Calculated properties

When the neutral sodium self-interstitial in monoclinic ordered Na$_{0.5}$Li$_{0.5}$Ta$_{0.5}$Nb$_{0.5}$O$_{3}$ [C2, No. 5] (pure-element reservoirs, 30-atom supercell) is calculated with SevenNet-l3i5 (machine-learned potential), the defect formation energy is -0.18 eV.

When a neutral carbon vacancy in rock-salt niobium monocarbide (carbon-rich, 54 atoms/cell) is calculated with r2SCAN (remark: doubtful), the defect formation energy is 0.21 eV.

We ran PET-OMat-S (machine-learned potential) on a neutral selenium vacancy (site 4 of 4) in trigonal Sn$_{3}$PtSe$_{8}$ [P$\bar{3}$m1, No. 164] (pure-element reservoirs, 36-atom supercell) (remark: doubtful: it includes the strain energy of another functional's geometry) and found that its defect formation energy is 0.95 eV.

We ran r2SCAN on a neutral zinc vacancy in triclinic ordered Cd$_{0.75}$Zn$_{0.25}$S$_{0.5}$Se$_{0.5}$ [P1, No. 1] (pure-element reservoirs, 32-atom supercell) (remark: doubtful: it includes the strain energy of another functional's geometry) and found that its defect formation energy is 4.09 eV.

We ran LDA on a neutral rhodium vacancy in tetragonal IrRhAl$_{4}$ [I4/mmm, No. 139] (pure-element reservoirs, 24-atom supercell) (remark: doubtful: it includes the strain energy of another functional's geometry) and found that its defect formation energy is 3.01 eV.

When a neutral aluminum vacancy in tetragonal RuCuAl$_{4}$ [P4/mmm, No. 123] (pure-element reservoirs, 24-atom supercell) is calculated with PBEsol, the defect formation energy is 1.62 eV.

When a neutral helium interstitial defect in cubic ordered In$_{0.75}$Ga$_{0.25}$P [P$\bar{4}$3m, No. 215] (pure-element reservoirs, 32-atom supercell) is calculated with MACE-MPA-0 (machine-learned potential), the defect formation energy is 0.47 eV.

When a neutral Te-on-Sb antisite (site 1 of 2) in Bi2Sb2S3Te3 [Cm] (30-atom cell, from the pure elements) is calculated with MACE-MPA-0+D3(BJ) (machine-learned potential), the defect formation energy is 0.83 eV.

When a neutral Li interstitial in defect chalcopyrite CdIn2Te4 [I-4] (35-atom cell, from the pure elements) is calculated with PBEsol (remark: doubtful), the defect formation energy is -0.82 eV.

We ran LDA on a neutral tin vacancy in rhombohedral PbSnSTe [R3m, No. 160] (pure-element reservoirs, 28-atom supercell) (remark: doubtful: it includes the strain energy of another functional's geometry) and found that its defect formation energy is 1.75 eV.

We ran PBEsol on the neutral tin self-interstitial in cubic YSn$_{3}$ (yttrium-rich, 32 atoms/cell) and found that its defect formation energy is 3.88 eV.

We ran PBE on a neutral oxygen vacancy (site 1 of 2) in tetragonal Rb$_{3}$TaO$_{8}$ [I$\bar{4}$2m, No. 121] (pure-element reservoirs, 24-atom supercell) (remark: doubtful: it includes the strain energy of another functional's geometry) and found that its defect formation energy is -0.13 eV.

We ran SCAN on a neutral Sb vacancy in Al4PBi2Sb [P3m1] (32-atom cell, from the pure elements) and found that its defect formation energy is 3.10 eV.

When a neutral Hf vacancy in HfSnTe4 [I-4] (under -1.2% of biaxial strain in the (001) plane, 30-atom cell, from the pure elements) is calculated with BLYP, the defect formation energy is 2.37 eV.

When a neutral oxygen vacancy (next to 1 Si) in orthorhombic ordered Sn$_{0.75}$Si$_{0.25}$O$_{2}$ [Immm, No. 71] (pure-element reservoirs, 36-atom supercell) is calculated with PBEsol, the defect formation energy is 3.90 eV.

When a neutral hydrogen interstitial defect in rhombohedral TiVCN [R3m, No. 160] (pure-element reservoirs, 28-atom supercell) is calculated with optB86b-vdW (remark: doubtful: it includes the strain energy of another functional's geometry), the defect formation energy is 1.56 eV.